Crystal  Symmetry  Case  Theory  Remark  Energy of formation [eV]
Sn3Ge3Se5Te  P1  neutral vacancy on the tin sublattice (V(Sn)) (next to 5 Se and 1 Te), 36-atom cell, from the pure elements  PET-OMat-S (machine-learned potential)  -  0.6
Ca2MnPt4Ga3  P-4m2  neutral antisite calcium on the platinum sublattice (Ca(Pt)) (site 2 of 3), 30-atom cell, from the pure elements  HSE06  doubtful: it includes the strain energy of another functional's geometry  2.8
ScZrIrAg  F-43m  neutral antisite silver on the zirconium sublattice (Ag(Zr)), 32-atom cell, from the pure elements  HSE06  doubtful: it includes the strain energy of another functional's geometry  0.6
Cd4Sn5GeO16  P-1  neutral O vacancy (site 7 of 8), 26-atom cell, from the pure elements  r2SCAN  -  4.5
VZn7  Fm-3m  neutral Zn-on-V antisite, 32-atom cell, V-rich  r²SCAN+D3(BJ)-ATM  doubtful: the cells may be in different spin or electronic states, so their differences needn't come from the stated change  0.7
NbWAlC  P-3m1  neutral Al-on-C antisite (next to 6 W), 32-atom cell, from the pure elements  r2SCAN  -  4.5
TiTaRu6  P4/mmm  neutral antisite ruthenium on the tantalum sublattice (Ru(Ta)), 32-atom cell, from the pure elements  PBEsol  -  0.8
Sc7Hf2  P-31m  neutral interstitial hydrogen (H(i)), 27-atom cell, Sc-rich  PBEsol  -  -0.9
Ag2HgSnTe4  I-42m  neutral antisite tellurium on the silver sublattice (Te(Ag)), 32-atom cell, from the pure elements  optB86b-vdW  doubtful: it includes the strain energy of another functional's geometry  0.9
La5Sn3Br  P63/mcm  neutral Sn vacancy, 36-atom cell, from the pure elements  LDA  doubtful: it includes the strain energy of another functional's geometry  3.2
Ta9VGe6  Amm2  neutral vacancy on the tantalum sublattice (v(Ta)) (next to 5 Ge, 8 Ta and 2 V), 32-atom cell, from the pure elements  PBEsol  -  2.1
Ni6HfGe4  P-6m2  neutral vacancy on the germanium sublattice (V(Ge)) (6-fold site), 33-atom cell, from the pure elements  HSE06  doubtful: it includes the strain energy of another functional's geometry  2.4